Computed values

r2SCAN gives BaYCuTe3 [Cmcm] a bulk modulus of 39 GPa. r2SCAN predicts that La6As2PF6 [P-31m] has a bulk modulus of 83 GPa. LDA predicts that Zn6Sc5N9 [No. 166] has a bulk modulus of 198 GPa. r2SCAN+rVV10 predicts that BaNiO2 [No. 62] has a bulk modulus of 89 GPa.